tetragonal Sc₅As₄Se (space group I4/m) (spin-orbit: if heavy) was studied in phonons alone in r2SCAN, at 300 K, where its phonon-limited resistivity at 300 K in r2SCAN, with any correction for spin-orbit coupling equals 16.78 μΩ cm and its mean free path of electrons at 300 K in r2SCAN, with any correction for spin-orbit coupling equals 16.5 nm.